Calculated properties

crystal & space group & method & calculated smallest valence-to-conduction band gap at the same k-point [eV] \\
\hline
CdZn$_2$SSe$_2$ & Cm & r²SCAN+D3(BJ)-ATM & 1.611 \\